First-principles data

trigonal HfSSe (P3m1), two-dimensional structure, 1-layer slab by HSE06@PBE -> electron affinity 4.6 eV